First-principles data

- Sn2CdPbS4 (#74): HSE06 theoretical band gap 0.00 eV
- SnMgGe2O7 (#5), sulfur substituting for oxygen (S(O)) (site 3 of 4), 14.3% S: PBEsol theoretical widest gap near the Fermi level 1.951 eV, theoretical gap between filled and empty levels 1.951 eV
- RuTa2Si2(100) (#12), 8.6 Å film: LDA density of states within about 0.2 eV of the Fermi level 0.749 states/eV per atom
- NbSeI3 (#15), antimony substituting for selenium (Sb(Se)), 1 in 8: rVV10 (remark: doubtful: it relaxed to a cell whose proportions differ from the given one's by over 8%) net spin moment of the cell 1 μB, largest spin moment on one atom 0.187 μB
- Ga5In3P7As (#25), neutral antisite indium on the phosphorus sublattice (In(P)) (site 1 of 7), 32-atom cell, from the pure elements: MACE-MPA-0+D3(BJ) (machine-learned potential) defect formation energy 2.16 eV
- RhTa5 (#65), neutral antisite rhodium on the tantalum sublattice (Rh(Ta)) (next to 2 Rh and 12 Ta), 36-atom cell: optPBE-vdW density of states within about 0.4 eV of the Fermi level 0.811 states/eV per atom
- CuRh3Ca2Sb4 (#21), hafnium substituting for calcium (Hf(Ca)), 1 in 6: r2SCAN lattice constant a 6.321 Å, lattice constant b 6.294 Å, lattice constant c 10.72 Å, mean distance from the doped site to its 18 nearest neighbours 3.532 Å, change in volume per atom -0.408 %
- lutetium vanadate (LuVO4) (#13), (001) surface, 5.1 Å film: r²SCAN-L ionization energy 7.43 eV